Within optB88-vdW//rev-vdW-DF2, the reaction cyclo[CH2CH2CH2CHCH2CH2CHCH]* → cod* + H* on Si-terminated IrSi(011) (axes b < a < c) (cod: 1,5-cyclooctadiene) (remark: not checked against measurements) is found to have a reaction energy (each species adsorbed separately) of 0.60 eV.
Within ωB97M-V//ωB97X-D3(BJ), gaseous HfCl2(OMe) (name: dichloro(methoxo)hafnium) is found to have a Hf 5d share of the orbital emptied by vertical ionization of 59 %, a Hf 6s share of the orbital emptied by vertical ionization of 34 %, a share of the orbital emptied by vertical ionization that lies outside the free atoms' occupied shells of 7 % and a root-mean-square radius of the orbital emptied by vertical ionization of 1.6 Å.
Within r2SCAN, an O atom (of a hydroxyl; neighbours Ga at 1.86 Å (which has 4 O), In at 2.31 Å (6 O), Zn at 2.39 Å (5 O); H at 0.973 Å; 0.97 Å from the defect) at interstitial H (charge +1; as a hydroxyl; nearest metals Ga at 2.4 Å, In at 2.5 Å, Zn at 2.8 Å, Ga at 2.9 Å and In at 3.4 Å) in amorphous mixed oxide of indium, gallium and zinc in the atomic proportions 2:2:1 (remark: such values missed their lab check; a learned potential made the glass) is found to have a quadrupole coupling C_Q of ¹⁷O of -6.03 MHz and a field-gradient asymmetry η of 0.83.
the reaction MoF6(g) + 3 CH3CH2OH(g) → Mo(s) + 3 CH3CHO(g) + 6 HF(g) was studied in optB88-vdW//rev-vdW-DF2 (remark: this method missed its lab check, putting depositions too far uphill), where its electronic reaction energy equals 4.40 eV, its reaction free energy with each gas at 1 bar (200 °C) equals 0.46 eV, its reaction free energy with each gas at 1 bar (300 °C) equals -0.26 eV and its reaction free energy with each gas at 1 bar (400 °C) equals -1.00 eV.
Within LAK on r2SCAN geometries, an In atom (bonded to 5 O; 3.62 Å from the defect) at an O vacancy holding two H (charge 0; as two H on metals; the missing O was bonded to 2 In and 2 Zn; nearest metals In at 2.0 Å, Zn at 2.2 Å, In at 2.3 Å, Zn at 2.5 Å and Zn at 3.5 Å) in a-InGaZnO4 at a low density of 5.53 g/cm³ (remark: such values missed their lab check, which had only other elements; a learned potential made the glass; the sign means little, as η is near 1) is found to have a quadrupole coupling C_Q of ¹¹⁵In of -211 MHz.
Within r2SCAN, an In atom (with a share of the trapped electrons; neighbours O at 2.09, 2.25, 2.34 and 2.45 Å; nearest metal Ga at 2.61 Å; 1.09 Å from the defect) at an O vacancy (charge 0; the missing O was bonded to 1 In and 2 Ga; nearest metals In at 1.1 Å, Ga at 1.5 Å, Ga at 3.2 Å, Ga at 3.3 Å and Ga at 3.4 Å) in amorphous In-Ga-Zn oxide (In:Ga:Zn = 1:4:1) (remark: such values missed their lab check, which had only other elements; a learned potential made the glass; includes a lasting rearrangement of the glass) is found to have a quadrupole coupling C_Q of ¹¹⁵In of -483 MHz and a field-gradient asymmetry η of 0.12.
Within transition-state theory on HSE06-D3(BJ)//r2SCAN+rVV10, the reaction Mo(CO)6 → MoC6O6(NH2)* (in which the surface's Si-N bond parts, with what it took from the surface in brackets) at a full inhibitor layer of pivalic acid (bound by tBuCOOH + NH2* → C5H9O2* + NH3; 3.4 per nm²), less one molecule per cell, on a-Si3N4 surface bearing 4.3 NH2 groups and 4.3 NH groups per nm² (1.16 nm² cell, gas at 10 Pa) (remark: not checked against measurements; its edge-sharing tetrahedra may be unusually reactive; one patch of a glass that a learned potential made; the slab has a lower form; with estimated vibrations) is found to have a log10 of the rate constant of the reaction from the adsorbed state in s⁻¹ (250 °C) of -12.2.
the CH2CHCHCCHCH adsorbate on Cu(111) was studied in rev-vdW-DF2, where its shortest bond from adsorbate C to surface Cu equals 1.96 Å and its longest C-C bond length within the adsorbate equals 1.44 Å.
A surface O atom (bonded to Si, and to W of the adsorbate; 0.3 Å below the adsorbate-free surface's top heavy atom) beside the adsorbed product of the step O-WCl4* + H2O → O-WCl3(OH)* + HCl (earlier: WCl5 binds at O-H and loses Cl as HCl) on α-cristobalite SiO2 (101) with silanol number αOH = 4.9 nm⁻² (single silanols) (coverage 0.61 per nm²) was studied in HSE06 ΔSCF on r2SCAN+rVV10 geometries (remark: its lab check passed, but had no case like this; the product may have lower forms), where its core-level O 1s binding energy (from the vacuum level of the adsorbate-free surface, calibrated to one measured line) equals 537.66 eV and its core-level O 1s binding-energy shift (relative to the substrate's own line) equals -0.29 eV.
Within LAK on r2SCAN geometries, a Zn atom (bonded to 5 O; 3.78 Å from the defect) at interstitial H (charge -1; as H on metal; nearest metals Zn at 1.7 Å, Zn at 1.9 Å, Ga at 2.4 Å, Ga at 3.2 Å and Zn at 3.3 Å) in a-GaZnO (Ga:Zn = 1:1) (remark: such values missed their lab check; a learned potential made the glass; usually not the lowest form at this charge; the sign means little, as η is near 1) is found to have a quadrupole coupling C_Q of ⁶⁷Zn of -15.2 MHz.
Within rev-vdW-DF2, an adsorbed Au5 cluster on the basal plane of monolayer 1T-HfS2 (lowest form found, unreacted with the surface) (remark: the same calculation in r2SCAN+rVV10 missed its lab check) is found to have an energy per atom relative to the bulk metal of 1.13 eV, a binding energy per atom against free atoms (positive if bound) of 2.24 eV and an energy to split into adsorbed clusters of 3 and 2 atoms of 1.35 eV.
The etch step (*Si)2(*SiH)SiH + H(g) → (*Si)(*SiH)SiH2 + *Si (H• breaking the Si-Si back bond; doped with As; As in place of a subsurface Si, two bonds from the site) on H-Si(100) surface (2×1, 1 H on each dimer atom) (1.18 nm² cell) was studied in rev-vdW-DF2//r2SCAN+rVV10 (remark: not checked against measurements; a state is metallic, and so sensitive to the k-mesh; for very heavy doping, and the dopant's effect is uncertain by about 0.1 eV), where its reaction energy (from the separated reactants to the product) equals -1.93 eV.
Within r2SCAN+rVV10 with HSE06 band edges, rhodium substituting for tungsten (Rh_W) in 2H-WSe2 is found to have a highest stable charge of 1 e.
Within r2SCAN, gadolinium substituting for silicon (Gd_Si) in 3C-SiC in F-43m, No. 216 (remark: the spin is unsure) is found to have a unpaired electrons outside 4f shells (charge 0) of 1 and a unpaired electrons outside 4f shells (charge -1) of 0.0.
antipolar orthorhombic (Pbca) Hf0.5Zr0.5O2 doped with 6.25 cat.% La, charge-compensated by oxygen vacancies on 1.56% of the O sites (clamped to the polar phase's (111) plane at +2% biaxial strain, in its own lowest orientation, one quasi-random Hf15Zr15La2O63 cell) was studied in r2SCAN (remark: not checked against measurements), where its energy relative to the polar Pca21 film equals -8.9 meV per formula unit.
A Cl atom (in Cl4Ta; bonded to Ta) of reacted TaCl5 (split into Cl4Ta (on Si and Ti) and Cl (on Ti)) on pristine (001) facet of C54-type TiSi2 (coverage 0.64 per nm²) was studied in PBEsol ΔSCF on r2SCAN+rVV10 geometries (remark: its lab check passed, but had no case like this; the thin slab distorts; the surface is metastable, as it has a lower form; other products may be lower), where its core-level Cl 2p3/2 binding energy (from the Fermi level, calibrated to one measured line) equals 198.84 eV.